DFT results

Calculations on InAgAuCa (F-43m) with PBEsol yield a lowest optical phonon at the zone centre (negative if imaginary) of 62.75 cm⁻¹.
With PBEsol, we obtain for hexagonal cadmium telluride a lowest optical phonon at the zone centre (negative if imaginary) of 26.37 cm⁻¹.
Calculations on Al2Co2Si (P-3m1) (-2% [0001] uniaxial strain) with r²SCAN yield a lowest optical phonon at the zone centre (negative if imaginary) of 237.9 cm⁻¹.
With r²SCAN, we obtain for Ni3RbCs2H9 (R-3m) a lowest optical phonon at the zone centre (negative if imaginary) of -468.4 cm⁻¹.